DFT results

With HSE, we obtain for the (110) surface of Sc2InAlN4 in P4/mmm (11.1 Å film) a calculated smallest direct gap of 1.509 eV.